With r²SCAN, we obtain for Sn at the Σ17 (530)[001] STGB in bcc Mo (0.87 nm² per solute atom) (remark: not checked against measurements) a free-surface segregation energy from a substitutional site in bulk Mo (negative if bound) (solute left where the cleavage finds it) of -2.22 eV.